First-principles data

When intergranular diffusion of Cl along the Σ5 (001) twist grain boundary of fcc Cu is calculated with GGA-PBEsol (remark: the same calculation in r2SCAN missed its lab check; may depend on the cell's width), the migration energy of the Cl interstitial or interstitialcy along [310] is 0.49 eV and the migration energy of the Cl interstitial or interstitialcy along [-130] is 0.49 eV.
When Cl interface diffusion at the Mo(110) ∥ Ti(0001) CSL interface (15:14 lattice match, 0.4° rotation, strains of 1.4% and -0.6% in Ti) is calculated with RPBE (remark: the same calculation in r2SCAN missed its lab check; an idealized interface; metastable, as the host can rebuild around the defect; the defect probably lies lower away from the interface; not relaxed in its magnetic state; the interface's composition is only metastable; a lower structure of the clean boundary exists), the migration energy of the Cl interstitial or interstitialcy along [1-12] is 1.50 eV.